Simulation summary

an adlayer of SiH on Rh(211), 1.07 nm² cell / rev-vdW-DF2 (remark: lies above a mixture of thinner and denser layers in rev-vdW-DF2) / adsorbate formation energy averaged over the layer, 13.1 nm⁻², with chemical potentials set by SiH4(g) and H2(g) -1.62 eV
pristine NiSi(010) in the Pnma setting with b as the smallest lattice parameter, C atom (in C2H5; bonded to 2 H and C, and to Si of the surface; one of 2 alike) of reacted GaEt3 (split into C2H5Ga (on Ni) and 2 × C2H5 (on Si)), coverage 0.89 per nm² / r2SCAN on r2SCAN+rVV10 geometries (remark: the thin slab distorts; the surface is metastable, as it has a lower form; other products may be lower) / ground-state Bader charge of C -0.67 e / Bader charge on core-ionised C, counting the hole's positive charge -1.37 e / adsorbate Bader electron gain in the core-hole state (overstates charge transfer) 0.54 / max–min spread in initial-state C 1s chemical shifts among like atoms 0.13 eV
a-SiOCN containing 11 at.% H (Si40O40N18C10H14 cell), reaction Si-C + H2 → Si-H + H-C of one molecule with one Si-C bond, at one 1.93 Å bond picked as typical, with the attacked Si bonded to 1 O, 1 N and 2 C, and the leaving C to 4 Si at angles of 102°, 107° and 113° to the bond, with the molecule beside it, before it reacts / r2SCAN+rVV10 (remark: the glass is a bond-switching model) / Bader atomic charge Q of the attacked silicon centre 2.90 e / AIM charge on the departing carbon atom -2.74 e / net Bader charge on the reacting molecule's attacking H -0.10 e / atoms-in-molecules (AIM) net charge of the transferred hydrogen 0.03 e
an SnS-type monolayer of SnSe, at +1% biaxial strain, in a form with the polar displacement turned along the zigzag axis, on the polar form's lattice / r²SCAN (remark: not checked against measurements) / relative energy E_rel with the polar configuration as reference 163.60 meV per 4-atom cell
Si2H6(ads) on Si-terminated MoSi2(112), tetragonal phase / detailed balance with unit sticking on rev-vdW-DF2 (remark: this method missed its lab check on binding energies) / desorption rate constant at 200 °C, log10(k/s⁻¹) 11.5 / desorption rate constant at 300 °C, log10(k/s⁻¹) 12.0 / desorption rate constant at 400 °C, log10(k/s⁻¹) 12.3
wurtzite ZnO, N interstitial defect (N_i), charge +2, spin 1/2, about Cs symmetry, nucleus: O with 4 Zn at 1.93 to 1.98 Å, 4.17 Å from the atom with the most spin, mean of 2 alike / DD-PBE0 on HSE06 geometries (remark: this charge is never the stable one; the sign means little, as η is near 1) / eQV_zz/h at the ¹⁷O nucleus -0.38 MHz
Mo3Si in Pm-3n, No. 223 / r²SCAN (remark: not checked against measurements) / bulk ballistic conductance per unit area along [1-21] at 300 K 0.793 ×10¹⁵ S/m²
otherwise H-saturated Si(001)(2×1), reaction Si2H6(g) → SiH3* + SiH3* (dissociative adsorption; SiH3 goes to the Si atom and SiH3 to the Sn atom) at the two atoms of one dimer (bare Si and bare Sn), 2.36 nm² cell / r2SCAN+rVV10 (remark: this method missed its lab check on barriers; one fragment hasn't reached its own site; other bonds change too) / reverse reaction barrier 0.42 eV
Ir–Bi pair (neutral atoms, isolated), lowest electronic state found, head-on collision, by centre-of-mass energy / scalar-relativistic ωB97M-V (remark: not checked against measurements; lacks spin-orbit coupling, which matters here) / minimum internuclear distance at a collision energy of 1 eV 1.997 Å / minimum internuclear distance at a collision energy of 3 eV 1.919 Å / minimum internuclear distance at a collision energy of 10 eV 1.770 Å / minimum internuclear distance at a collision energy of 30 eV 1.574 Å / minimum internuclear distance at a collision energy of 100 eV 1.311 Å
indium zinc oxide (amorphous, 2 In per 1 Zn), 48 In atoms, defect-free, quenched sample 2 / HSE06 on r2SCAN geometries (remark: such values missed their lab check, which had only other elements; a learned potential made the glass) / mean absolute ¹¹⁵In quadrupolar coupling constant C_Q over all sites 199 MHz / site-averaged magnitude of the ¹¹⁵In NMR quadrupolar coupling C_Q (20 sites with 5 O in the first coordination shell) 196 MHz / site-averaged magnitude of the ¹¹⁵In NMR quadrupolar coupling C_Q (27 sites with 6 O in the first coordination shell) 201 MHz
amorphous In-Ga-Zn oxide (In:Ga:Zn = 1:3:2), O atom (neighbours Ga at 1.82 Å (which has 5 O), Zn at 1.91 Å (4 O), Zn at 2.07 Å (5 O)), defect-free, quenched sample 4, 1 eV broadening, energy scale calibrated to ZnO's measured peak / LAK with a full core hole on r2SCAN geometries (remark: not checked against measurements; a learned potential made the glass) / O K-edge absorption intensity at the top of peak 1 of 4 (as a cross section) 1.05 Mb / peak absorption cross section at the oxygen K edge (2nd peak out of 4) 0.85 Mb / absolute height of the 3rd of 4 oxygen K-edge absorption peaks 0.79 Mb / maximum cross-section of the 4th of 4 peaks in the O K-edge absorption spectrum 0.38 Mb
RuAl in Pm-3m, Ar migration by the interstitial mechanism, under 1 bar of Ar, as if the solution stayed dilute and no compound formed / r2SCAN+rVV10 + harmonic transition-state theory on rescaled r2SCAN geometries and vibrations (remark: not checked against measurements; the small cell strains the interstitial, raising its energy; the small cell strains the saddle, raising its energy; the barrier differs much at the rougher settings that chose the path; rough, as the barrier is comparable to kT) / log10 permeability in atoms/(m·s) at 100 °C -142.4 / log10 permeability in atoms/(m·s) at 400 °C -72.1 / log10 permeability in atoms/(m·s) at 800 °C -39.4
elementary step Si2H6* → SiH3SiH2* + H* on F-covered Mo(110) with 10.7 preadsorbed F atoms per nm², 1.12 nm² cell / harmonic transition-state theory on RPBE//rev-vdW-DF2 (remark: the layer rearranges into a higher form than its reference, and a lower one may exist; an adsorbed state may be short-lived; it may split as it lands; the layer has a lower arrangement that the search missed; the reactant is unbound in this method, so this means little) / log10(k_f/s⁻¹) at 200 °C 10.6 / log10(k_f/s⁻¹) at 300 °C 10.8 / log10(k_f/s⁻¹) at 400 °C 11.0
pristine p(2×2)-reconstructed Si(100) with buckled dimers, B atom (in C2H6B; bonded to 2 C, and to Si of the surface) of reacted BMe3 (split into C2H6B (on Si) and CH3 (on Si)), coverage 0.85 per nm² / r2SCAN on r2SCAN+rVV10 geometries (remark: other products may be lower) / ground-state Bader charge of B 0.92 e
In-Ga-Zn oxide (amorphous, 5:1:3 metal atomic ratio), O atom (bonded to 3 In and 1 Zn; 2.97 Å from the defect) at interstitial H (charge +1; as a hydroxyl; nearest metals Zn at 2.4 Å, In at 2.6 Å, Ga at 2.6 Å, In at 2.8 Å and In at 3.1 Å) / LAK on r2SCAN geometries (remark: such values missed their lab check; a learned potential made the glass) / ¹⁷O NMR quadrupolar coupling parameter C_Q 2.12 MHz
unsupported 4-cation-layer (010) slab cleaved from ferroelectric o-Hf0.5Zr0.5O2 (Pca21), polar axis c, Hf and Zr in alternate planes, bare / HSE06 on r2SCAN+rVV10 geometries (remark: not checked against measurements; the k-mesh can miss a band edge) / electron affinity (EA) based on the bulk conduction band edge, averaged over the top and bottom surfaces 2.76 eV
adsorbed H2S on hydroxylated anatase-TiO2(001), 4.7 terminal OH/nm², coverage 0.78 per nm², intact / RPA+rSE@PBEsol//r2SCAN+rVV10 (remark: not checked against measurements; the real surface's reconstruction is left out) / adsorption energy, negative when adsorption is favourable -0.47 eV
amorphous SiO2 with 4.1 OH/nm², reaction O-H* + HfI4 → O-HfI3* + HI at a full inhibitor layer of bis(dimethylamino)dimethylsilane (bound by SiMe2(NMe2)2 + H* → SiC4H12N* + C2H7N; 2.1 per nm²), less one molecule per cell,, 1.45 nm² cell / ωB97M-V//r2SCAN+rVV10 (remark: not checked against measurements; one patch of a glass that a learned potential made; the reference layer relaxed to a lower form; the slab has a lower form) / reaction energy with the products still adsorbed, referenced to the separated reactants -0.72 eV
anatase-type TiO2 containing 2 oxygen vacancies and 2 Ti-site Mg for every 8 formula units, lowest arrangement found, stress-free / DFT-LDA (remark: the same calculation in r2SCAN+rVV10 missed its lab check; the rutile cell is probably only metastable; the anatase cell is probably only metastable; the anatase cell is partly reconstructed; these methods wrongly put other TiO2 phases below rutile) / total energy with respect to the rutile phase -204.4 meV per formula unit
rock salt HfC in Fm-3m, No. 225 / RPBE / lattice parameter along the a axis 4.679 Å; vs observed: a = 4.628 Å (B1)
reaction of the OH⁻ anion with GeH(SiH3)(OH)–SiH3 (model compound for SiGe) that cleaves the Ge–Si linkage in water, 3 further explicit waters, etchant at 1 mol/L, associative path / ωB97M-V/C-PCM//B3LYP-D4 (remark: this method missed its lab check; ωB97M-V's barriers for Ge and SiGe are far above those from measured etch rates) / ΔG‡ at 25 °C (maximum rise in G from the reactants or any prior minimum) 78.3 kJ/mol / log₁₀(k_TST/s⁻¹) per bond (25 °C, [etchant] = 1 M) -0.9
single tungsten adatom at an A-type step, with its square microfacet, on Ru(0001) / transition-state theory on RPBE with PBEsol's prefactor (remark: the same calculation in r2SCAN+rVV10 missed its lab check on barriers; the adatom is metastable, as it's lower once it enters or rearranges the surface) / rate constant k(25 °C) per path for descent of the step by hopping 3.5e-09 s⁻¹ / rate constant k(100 °C) per path for descent of the step by hopping 5.5e-05 s⁻¹ / rate constant k(250 °C) per path for descent of the step by hopping 3.3 s⁻¹ / rate constant k(400 °C) per path for descent of the step by hopping 1500 s⁻¹
Ge–Y pair (neutral atoms, isolated), lowest electronic state found, positive if the Y end is positive / scalar-relativistic r2SCAN / dipole moment with the atoms 1.3 Å apart 1.71 D / dipole moment with the atoms 1.4 Å apart 1.87 D / dipole moment with the atoms 1.5 Å apart 1.87 D / dipole moment with the atoms 1.6 Å apart 1.61 D / dipole moment with the atoms 1.8 Å apart 2.06 D / dipole moment with the atoms 2 Å apart 3.96 D
8-formula-unit perovskite SrTiO3 cell containing 1 Zn in place of Ti and 1 vacant O site, lowest arrangement found, stress-free, space group P1 / GGA-PBEsol (remark: not checked against measurements) / wavenumber of the lowest-lying optic mode at the Brillouin-zone centre (39-atom cell, no LO–TO splitting) 29 cm-1 / maximum zone-center optical frequency ω_max for the 39-atom cell excluding LO-TO splitting 860 cm-1
Kr–In pair (neutral atoms, isolated), lowest electronic state found, positive if the In end is positive / scalar-relativistic r2SCAN / dipole moment with the atoms 0.3 Å apart -1.65 D / dipole moment with the atoms 0.35 Å apart -3.13 D / dipole moment with the atoms 0.4 Å apart 2.98 D / dipole moment with the atoms 0.45 Å apart -3.67 D / dipole moment with the atoms 0.5 Å apart -2.17 D / dipole moment with the atoms 0.6 Å apart -2.35 D
the gas-phase reaction SnCl2 → SnCl + Cl / ωB97M-V//PBE0-D3(BJ) (remark: spin-orbit coupling is treated only roughly) / BDE_298 379.1 kJ/mol / Gibbs energy change on reaction at 298 K and 1 bar 345 kJ/mol / Gibbs energy change on reaction at 500 K and 1 bar 322 kJ/mol / Gibbs energy change on reaction at 700 K and 1 bar 298 kJ/mol
wurtzite GaN with B on 8.33% of the cation sites, (0001) film at -3% biaxial strain, one quasi-random Ga44B4N48 cell / r2SCAN+rVV10 / mean BEC of Ga perpendicular to c 2.58 e / mean Z*_33 of Ga (3 ∥ c) 2.75 e / mean BEC of B perpendicular to c 2.32 e / mean Z*_33 of B (3 ∥ c) 2.53 e / mean BEC of N perpendicular to c -2.56 e / mean Z*_33 of N (3 ∥ c) -2.73 e
gas-phase abstraction Ru(C6H6)(chd) + OH → Ru(cyclo[CH2CHCHCHCHCH])(C6H6) + H2O, chd: 1,3-cyclohexadiene / ωB97M-V//ωB97X-D3(BJ) (remark: this method missed its lab check on transition metals' reaction enthalpies) / enthalpy change of the reaction at 298 K -136.7 kJ/mol / ΔG_rxn (100 °C, 1 bar) -141.0 kJ/mol / ΔG_rxn (200 °C, 1 bar) -142.2 kJ/mol / ΔG_rxn (300 °C, 1 bar) -143.5 kJ/mol / ΔG_rxn (400 °C, 1 bar) -144.8 kJ/mol
interstitial P at the Σ3 (111)[1-10] symmetric tilt grain boundary in bcc W, one P atom per 0.17 nm² of boundary, pulled along its normal at 0 K with the lateral lattice held, 30-site bicrystal 4.5 Å across at its narrowest with boundaries 14 Å apart, strain counted from the clean bicrystal's length, tension positive / GGA-PBEsol (remark: not fully relaxed) / normal component of stress at 18% extension 15.9 GPa
BN in F-43m, No. 216, (111) CTB, a rotation twin, under 3% compressive strain along the plane's normal, counting the work against that constant stress, repeated every 34 Å / r²SCAN (remark: not checked against measurements; a shift away from the gap comes only from the repetition) / calculated BGN -0.067 eV / valence band maximum relative to that of the perfect crystal -0.008 eV / conduction band offset relative to the perfect crystal (positive upward) 0.058 eV
gas-phase reaction Nb(NEtMe)5 + H2O → Nb(NEtMe)4(OH) + HNEtMe / PBE0-D3(BJ) (remark: not checked against measurements; the reactants first form a complex; the barrier from the reactants' complex may be much higher) / enthalpy of activation, ΔH‡, at T = 298 K for a single step, with separated reactants as the zero of enthalpy -1.7 kJ/mol / entropy of the transition state relative to the separated reactants at 298 K and 1 bar, single step -165 J/(mol K)
V_O in an Mo(110)/m-HfO2(010)/Mo(110) stack, 7.1 Å from the electrode's outer plane at interface 2, in the monoclinic HfO2, at a site bonded to 3 Hf, 9.4×10¹³ per cm² / HSE (remark: one site in one model) / charge state at the electrode Fermi level 0.00 e / number of electrons the electrode gains from the defect, from Bader analysis 0.01 / smallest Hf-Hf separation across the vacancy 3.31 Å